Calculated properties

With a learned potential, which relaxed it where DFT didn't, we obtain for Rb4CdAs2 (Pnma) a volume, as a learned potential alone relaxes it of 38.12 Å³ per atom, a formation energy, as a learned potential alone relaxes it of -0.430 eV per atom and an energy above rivals, as a learned potential alone relaxes it of 28 meV per atom.
With the learned potential PET-MAD, at its own relaxed structure and not DFT's, we obtain for Ca3La4Ta2N8 (I4/mmm) a volume, as a learned potential alone relaxes it of 18.62 Å³ per atom, a formation energy, as a learned potential alone relaxes it of -1.313 eV per atom and an energy above rivals, as a learned potential alone relaxes it of 142 meV per atom.
With a learned potential, which relaxed it where DFT didn't, we obtain for BeB2O4 (P2_1) a volume, as a learned potential alone relaxes it of 9.41 Å³ per atom, a formation energy, as a learned potential alone relaxes it of -2.728 eV per atom and an energy above rivals, as a learned potential alone relaxes it of 103 meV per atom.
With a learned potential, which relaxed it where DFT didn't, we obtain for NiMoO4 (I4_1md) a volume, as a learned potential alone relaxes it of 10.63 Å³ per atom, a formation energy, as a learned potential alone relaxes it of -1.710 eV per atom and an energy above rivals, as a learned potential alone relaxes it of 82 meV per atom.
With a learned potential, which relaxed it where DFT didn't, we obtain for KCu4As2 (Pnma) a volume, as a learned potential alone relaxes it of 18.97 Å³ per atom, a formation energy, as a learned potential alone relaxes it of -0.097 eV per atom and an energy above rivals, as a learned potential alone relaxes it of 115 meV per atom.
With a learned potential, which relaxed it where DFT didn't, we obtain for MnPb8O (P-3m1) a volume, as a learned potential alone relaxes it of 26.48 Å³ per atom, a formation energy, as a learned potential alone relaxes it of -0.359 eV per atom and an energy above rivals, as a learned potential alone relaxes it of 49 meV per atom.
With the learned potential PET-OMATPES, at its own relaxed structure and not DFT's, we obtain for Cu4MnO5 (P2_1/m) a volume, as a learned potential alone relaxes it of 12.50 Å³ per atom, a formation energy, as a learned potential alone relaxes it of -1.004 eV per atom and an energy above rivals, as a learned potential alone relaxes it of 65 meV per atom.
With a learned potential, which relaxed it where DFT didn't, we obtain for Zr3Nb2Ga3B (P63/mcm) a volume, as a learned potential alone relaxes it of 16.97 Å³ per atom, a formation energy, as a learned potential alone relaxes it of -0.630 eV per atom and an energy above rivals, as a learned potential alone relaxes it of 27 meV per atom.